FeYAsO6 (P-1, no. 2)
functional: r2SCAN+U+rVV10
mean atomic volume: 11.5 A^3/atom

Al5Au3Mg (P4/nmm, no. 129)
functional: r2SCAN meta-GGA
ΔE_f: -0.45 eV atom⁻¹